Computed values

(100)-oriented orthorhombic RuNbO4 surface (space group Cmmm, No. 65), 13.0 Å film | GGA-PBEsol | work function 4.89 eV
orthorhombic RuNiGe2 (space group Pmn2_1, No. 31), Pt at the Ru position, 1 in 8 | r²SCAN | calculated gap between filled and empty levels 0.000 eV